Simulation summary

Calculations on the pre-reactive complex for gas-phase ligand exchange between Pt(CH2CHCH2)2 and AlH3 to form PtH(CH2CHCH2) and AlH2(CH2CHCH2) (S = 0) with ωB97X-D3(BJ) yield an entropy change from the isolated reactants at 298 K and 1 bar of -147.5 J/(mol K), a r_Pt–Al (extra reactant–reactant bond) of 2.65 Å, a Mayer bond order (MBO) of the additional Pt–Al bond linking the reactants of 0.39 and a q_Hirshfeld (first reactant fragment) of 0.37 e. Calculations on the reaction As-Se + HF → As-F + H-Se of one molecule with one As-Se bond in As2Se3 glass (pre-reaction complex at a representative 2.4 Å As–Se bond, attacked As coordinated by 3 Se, leaving Se by 2 As at 106° to that bond) with r²SCAN+rVV10 (remark: a learned potential made the glass) yield an As···Se separation of the attacked centre and the leaving atom of 2.44 Å, an As–F distance (attacked atom to the molecule's F) of 3.13 Å, a distance between the attacking molecule's fluorine and the transferring hydrogen of 0.96 Å and a r(leaving Se···transferred H) of 2.19 Å. Calculations on a surface Ti atom (bonded to H and 9 Ti; 0.1 Å below the adsorbate-free surface's top heavy atom; one of 2 alike) beside reacted SiMe3Cl (split into C3H7Si (on Ti), 2 × H (on Ti) and Cl (on Ti)) on pristine Ti(0001) (coverage 0.84 × 10¹⁴ cm⁻²) with RPBE ΔSCF on r²SCAN+rVV10 geometries (remark: its lab check passed, but had no case like this; other products may be lower) yield a binding energy of the Ti 2p3/2 photoemission line (zero at the Fermi level, calibrated using one measured line) of 453.61 eV and a binding energy offset of the titanium 2p3/2 photoemission peak from the substrate's own peak of -0.13 eV. With r²SCAN+rVV10, we obtain for the ligand transfer O* + CCl4 → O-CCl3* + Cl*, which hands Cl to a top Ni atom (originally bonded to 5 O) on bare NiO(100) (1.38 nm² cell) (remark: other bonds change too) a zero-point correction to ΔE_r, infinitely separated reactants to product of 0.03 eV. Calculations on I transfer to the surface (SiH2I2* → SiH2I* + I*) on the Si-terminated (112) slab of tetragonal WSi2 with a preadsorbed Br layer of 6.4 atoms nm⁻² (in-plane cell area 1.24 nm²) with harmonic transition-state theory on r²SCAN+rVV10//rev-vdW-DF2 (remark: the same calculation in rev-vdW-DF2 missed its lab check on clean surfaces' barriers; the layer has a lower arrangement that the search missed; the surface itself rearranges; the layer rearranges into a higher form than its reference, and a lower one may exist) yield a log10 of the reactive uptake coefficient at 300 °C, excluding site blocking by the layer of -18.6. With transition-state theory on RPBE with PBEsol's prefactor, we obtain for a lone Nb adatom at a step of Rh(100) whose edge runs along a close-packed row (remark: the same calculation in r2SCAN+rVV10 missed its lab check on barriers) a k_edge per path for hopping along the step foot (T = 25 °C) of 0.27 s⁻¹, a k_edge per path for hopping along the step foot (T = 100 °C) of 130 s⁻¹, a k_edge per path for hopping along the step foot (T = 250 °C) of 140000 s⁻¹ and a k_edge per path for hopping along the step foot (T = 400 °C) of 6.7e+06 s⁻¹. With ωB97X-D3(BJ), we obtain for gaseous Ni(CH3CH(CH3)O)(acac) (acac: acetylacetonate) a total dipole moment of 3.74 D. With DFT (r2SCAN), we obtain for Ho:Hf0.5Zr0.5O2 in the antipolar Pbca phase, 18.8 cation% Ho, with compensating V_O on 4.69% of O sites (relaxed lattice parameters and positions (zero stress), one Hf13Zr13Ho6O61 SQS, no configurational averaging) (remark: not checked against measurements; the antipolar phase is strongly distorted; a more distorted form of the stress-free antipolar phase is lower) a min(a_pc, b_pc, c_pc) of 5.111 Å, a b_pc (a_pc ≤ b_pc ≤ c_pc) of 5.157 Å and a largest pseudocubic lattice parameter of 5.232 Å. Calculations on the gas-phase dissociative electron attachment e⁻ + As(OH)(OiPr)2 → As(OH)(OiPr) + OiPr⁻ with B2GP-PLYP-D3(BJ)//ωB97X-D3(BJ) (remark: not checked against measurements) yield a thermodynamic threshold energy at 0 K of 1.72 eV. With r²SCAN with a full core hole, we obtain for an O atom (neighbours Ga at 1.85 Å (which has 4 O), Ga at 1.89 Å (4 O), In at 2.13 Å (5 O); 2.38 Å from the defect) at an O vacancy (charge +2; the missing O was bonded to 1 In and 2 Ga; nearest metals Ga at 1.9 Å, In at 2.2 Å, Ga at 2.3 Å, Ga at 3.2 Å and Ga at 3.3 Å) in amorphous In-Ga-O with In:Ga = 1:5 (broadening = 1 eV, energy calibrated to expt. ZnO peak) (remark: such values missed their lab check; a learned potential made the glass) an O K-edge absorption onset at a cross section of 0.25 Mb of 532.52 eV, a normalized first moment of the O K-edge XAS spectrum over 528–548 eV of 538.60 eV, an energy of the 1st of 3 peaks in the oxygen K-edge X-ray absorption spectrum of 533.9 eV, an O K-edge photoabsorption peak location (no. 2 of 3) of 535.9 eV and an energy of the 3rd of 3 peaks in the O K-edge XAS spectrum of 537.9 eV. Calculations on CH3CH(CH3)NCCH3* dissociating to CH3CH(CH3)NCCH2* + H* on Al/Cu-terminated η2-CuAl(001) (b < c < a) with RPBE//rev-vdW-DF2 yield an activation barrier relative to the adsorbed reactant of 1.28 eV. Calculations on (Ca, Ti) co-doped layered hexagonal AlN with 16.7% Ca and 16.7% Ti on the cation sites, layers held flat (epitaxially strained to the (0001) plane of the wurtzite phase at -1% biaxial strain, single Al32Ca8Ti8N48 SQS) with HSE06 on r²SCAN+rVV10 geometries (remark: not checked against measurements) yield an energy relative to the wurtzite film of 405.3 meV per formula unit.